DFT-r2SCAN run on Ga2BSbAs2 [P3m1] finished: V/N = 21.2 Å^3/atom
PET-OMAD-S (machine-learned potential) run on W7Ta [P-4m2] finished: V/N = 16.2 Å^3/atom
DFT-PBEsol run on ordered Sn0.75Si0.25O2 [P2] finished: V/N = 10.8 Å^3/atom
PET-OMAD-S (machine-learned potential) run on GaAl2P2As [Imm2] finished: V/N = 21.1 Å^3/atom